InGaZnO4 quenched into the amorphous state at 270 K ps⁻¹, O atom (bonded to 2 In and 1 Ga at 1.82 to 2.12 Å), defect-free, quenched sample 6 / r2SCAN meta-GGA (remark: such values missed their lab check; a learned potential made the glass) / quadrupole coupling C_Q of ¹⁷O 5.46 MHz / field-gradient asymmetry η 0.29